Task: estimate the r²SCAN+rVV10 result for CsAg<sub>5</sub>Te<sub>3</sub> (space group P4<sub>2</sub>/mnm, no. 136).
Answer: formation energy relative to the convex hull 0.0 meV per atom, cohesive energy (E<sub>coh</sub>) 3.03 eV per atom, D<sub>calc</sub> 7.21 g/cm3 and heat of formation with spin-orbit effects included -0.345 eV per atom